Calculated properties

Formula  Case  Theory  Remark  Result
hydroxyl-terminated hexagonal La2O3(0001) with a surface OH density of 10.0 nm⁻²  Cl atom (bonded to La of the surface; accepting 4 H bonds from O) of reacted SiCl4 (split into Cl3Si (on O) and Cl (on La)), adsorbed at a surface density of 0.83 × 10¹⁴ per cm²  r2SCAN on r2SCAN+rVV10 geometries  one of several forms of this termination; the surface is metastable, as it has a lower form; other products may be lower; a little less sure, as it converged slowly  Bader charge of Cl with the core hole (hole charge included) 0.01 e; adsorbate's uptake of Bader electrons in response to core ionisation (overstates the charge transfer) 0.18
bare amorphous Al2O3  Cl atom (bonded to Ti, and to Al of the surface; one of 2 alike) of intact adsorbed TiCl4, coverage 0.90 per nm²  r2SCAN on r2SCAN+rVV10 geometries  one small patch, and a learned potential made the glass; at best metastable, as a reacted form is lower  net Bader charge of the chlorine atom in the ground state -0.72 e; Bader charge of Cl with the core hole (hole charge included) 0.01 e; adsorbate's uptake of Bader electrons in response to core ionisation (overstates the charge transfer) 0.16; range of initial-state Cl 2p3/2 core-level shifts among like atoms (max − min) 0.06 eV